Crystal; Space group; Functional; Remark; E_f [eV/atom]
CrGeAl₂; I4/mmm, #139; vdW-DF-cx; doubtful: it includes the strain energy of another functional's geometry; 0.00